Calculated properties

Crystal, Symmetry, experiment, Functional, Result
hcp Al, -, "Al (phase not stated): density = 2.7 g/cm³ (4.2 K, 99.7% purity)", PBEsol, density ρ 2.748 g/cm3; nearest-neighbor distance averaged over all atoms 2.839 Å; cell length a 2.839 Å; c-axis length 4.672 Å; mean Al-site bond distance (CN = 12) 2.846 Å
ordered SnSe0.8Te0.2, I-4m2, -, PBEsol, density ρ 6.111 g/cm3; nearest-neighbor distance averaged over all atoms 2.841 Å; cell length a 5.418 Å; c-axis length 19.20 Å; mean Sn-site bond distance (CN = 4) 2.885 Å
HfVO4, I-4m2, -, PBE, density ρ 6.451 g/cm3; nearest-neighbor distance averaged over all atoms 1.969 Å; cell length a 3.874 Å; c-axis length 10.06 Å; mean Hf-site bond distance (CN = 6) 2.069 Å
ZrNbSiGe, Pmm2, -, LDA, density ρ 7.082 g/cm3; nearest-neighbor distance averaged over all atoms 2.631 Å; cell length a 3.719 Å; b lattice parameter 7.472 Å; c-axis length 4.807 Å; mean Nb-site bond distance (CN = 6) 2.679 Å
HfRu2N3, P-3m1, -, PBEsol, density ρ 11.69 g/cm3; nearest-neighbor distance averaged over all atoms 2.140 Å; cell length a 3.237 Å; c-axis length 6.615 Å; mean Ru-site bond distance (CN = 6) 2.138 Å
SrMgCuAs2, P3m1, -, PBEsol, density ρ 4.842 g/cm3; nearest-neighbor distance averaged over all atoms 2.662 Å; cell length a 4.188 Å; c-axis length 7.346 Å; mean As-site bond distance (CN = 4) 2.565 Å
ThGa2C, R-3m, -, r2SCAN, density ρ 8.268 g/cm3; nearest-neighbor distance averaged over all atoms 2.112 Å; cell length a 8.351 Å; c-axis length 11.48 Å; average distance from the Ga site to its first coordination shell 1.856 Å
HfNb7N8, P2/m, -, PBEsol, density ρ 9.221 g/cm3; nearest-neighbor distance averaged over all atoms 2.163 Å; cell length a 5.399 Å; b lattice parameter 3.096 Å; c-axis length 10.29 Å; β angle of the conventional unit cell 99.72 °